Computed values

[r2SCAN+rVV10] a-HfO2 with an OH site density of 6.7 sites/nm², 1,2-ethanedithiol adsorbed, simulation cell cross-section 1.19 nm² (remark: not checked against measurements; one patch of a glass that a learned potential made): adsorption energy for molecular (undissociated) adsorption, negative if favourable = -1.20 eV
[rev-vdW-DF2//r2SCAN+rVV10] bare Ru(0001), methoxo(methyl)bis(methylcyclopentadienyl)hafnium adsorbed on a full inhibitor layer of butanethiol (bound by BuSH → C4H9S* + ½ H2; 5.7 per nm²), less one molecule per cell,, 1.57 nm² cell (remark: not checked against measurements): adsorption energy for molecular (undissociated) adsorption, negative if favourable = -0.68 eV
[optB88-vdW//r2SCAN+rVV10] a-TiO2 with an OH site density of 4.1 sites/nm², MoO2Cl2 adsorbed on a full inhibitor layer of (dimethylamino)trimethylsilane (bound by SiMe3(NMe2) + H* → SiC3H9* + C2H7N; 3.4 per nm²), less one molecule per cell,, simulation cell cross-section 1.46 nm² (remark: not checked against measurements; one patch of a glass that a learned potential made): adsorption energy for molecular (undissociated) adsorption, negative if favourable = -0.84 eV
[ωB97M-V//r2SCAN+rVV10] amorphous Si3N4 with surface densities of 4.3 NH2 and 4.3 NH per nm², acetylacetone (enol) adsorbed, simulation cell cross-section 1.16 nm² (remark: not checked against measurements; one patch of a glass that a learned potential made; the slab has a lower form): adsorption energy for molecular (undissociated) adsorption, negative if favourable = -0.76 eV
[optB88-vdW//r2SCAN+rVV10] bare Pt(111) slab, HfCl4 adsorbed on a full inhibitor layer of ethanol (bound by EtOH → C2H5O* + ½ H2; 4.2 per nm²), simulation cell cross-section 1.67 nm² (remark: not checked against measurements; the reference layer relaxed to a lower form): adsorption energy for molecular (undissociated) adsorption, negative if favourable = -1.42 eV
[HSE06-D3(BJ)//r2SCAN+rVV10] a-SiO2 with an OH site density of 4.1 sites/nm², methoxo(methyl)bis(methylcyclopentadienyl)hafnium adsorbed on a full inhibitor layer of (dimethylamino)trimethylsilane (bound by SiMe3(NMe2) + H* → SiC3H9* + C2H7N; 2.8 per nm²), less one molecule per cell,, simulation cell cross-section 1.45 nm² (remark: not checked against measurements; one patch of a glass that a learned potential made; the slab has a lower form): adsorption energy for molecular (undissociated) adsorption, negative if favourable = -1.04 eV
[ωB97M-V//r2SCAN+rVV10] amorphous Si2N2O slab bearing NH2 (1.7 nm⁻²), OH (3.4 nm⁻²) and NH (3.4 nm⁻²), tricarbonyl(trimethylenemethane)ruthenium adsorbed, simulation cell cross-section 1.18 nm² (remark: not checked against measurements; one patch of a glass that a learned potential made; the slab has a lower form): adsorption energy for molecular (undissociated) adsorption, negative if favourable = -0.78 eV
[ωB97M-V//r2SCAN+rVV10] amorphous Al2O3 with no terminating surface groups, MoF6 adsorbed, simulation cell cross-section 1.11 nm² (remark: not checked against measurements; one patch of a glass that a learned potential made; the adsorbed molecule has a nearly broken bond): adsorption energy for molecular (undissociated) adsorption, negative if favourable = -2.52 eV
[rev-vdW-DF2//r2SCAN+rVV10] amorphous InGaZnO4 with 6.9 OH per nm², bis(ethylcyclopentadienyl)ruthenium adsorbed on a full inhibitor layer of (dimethylamino)trimethylsilane (bound by SiMe3(NMe2) + H* → SiC3H9* + C2H7N; 3.4 per nm²), 1.16 nm² cell (remark: not checked against measurements; crowded by its periodic images; one patch of a glass that a learned potential made; the slab has a lower form): adsorption energy for molecular (undissociated) adsorption, negative if favourable = -0.67 eV
[r2SCAN+rVV10] hydroxylated monoclinic ZrO2(-111) with 4.5 bridging OH nm⁻², bis(2,4-dimethylpentadienyl)ruthenium adsorbed, simulation cell cross-section 1.33 nm² (remark: not checked against measurements): adsorption energy for molecular (undissociated) adsorption, negative if favourable = -1.11 eV
[optB88-vdW//r2SCAN+rVV10] bare W(110), tetrakis(ethylmethylamido)hafnium adsorbed on a full inhibitor layer of pyridine (bound by pyridine → C5H4N* + ½ H2; 4.7 per nm²), less one molecule per cell,, 1.48 nm² cell (remark: not checked against measurements): adsorption energy for molecular (undissociated) adsorption, negative if favourable = -1.15 eV
[r2SCAN+rVV10] bare Cu(111) slab, RuO4 adsorbed on a full inhibitor layer of acetylacetone (enol) (bound by Hacac → C5H7O2* + ½ H2; 2.7 per nm²), simulation cell cross-section 1.48 nm² (remark: not checked against measurements; the inhibitors move aside, over an unknown barrier): adsorption energy for molecular (undissociated) adsorption, negative if favourable = -4.05 eV
[r2SCAN+rVV10] bare Mo(110) slab, Mo(CO)6 adsorbed on a full inhibitor layer of pivalic acid (bound by tBuCOOH → C5H9O* + O* + ½ H2; 2.6 per nm²), simulation cell cross-section 1.54 nm² (remark: not checked against measurements): adsorption energy for molecular (undissociated) adsorption, negative if favourable = -0.45 eV
[optB88-vdW//r2SCAN+rVV10] Cu2O(100) surface bearing 5.6 bridging OH groups per nm², representing the native oxide of copper, bis(ethylcyclopentadienyl)ruthenium adsorbed on a full inhibitor layer of ethanol (bound by EtOH + OH* → C2H5O* + H2O; 5.6 per nm²), less one molecule per cell,, simulation cell cross-section 1.43 nm² (remark: not checked against measurements): adsorption energy for molecular (undissociated) adsorption, negative if favourable = -0.90 eV
[rev-vdW-DF2//r2SCAN+rVV10] model native oxide of W: a-WO3, 4.1 OH nm⁻², aniline adsorbed, simulation cell cross-section 1.46 nm² (remark: not checked against measurements; one patch of a glass that a learned potential made): adsorption energy for molecular (undissociated) adsorption, negative if favourable = -0.98 eV
[RPBE//r2SCAN+rVV10] TiN(111), with a full layer of O in the places of the next N, and H on one O in three, dicarbonyl(cyclopentadienyl)(ethyl)ruthenium adsorbed, 0.93 nm² cell (remark: not checked against measurements): adsorption energy for molecular (undissociated) adsorption, negative if favourable = 0.23 eV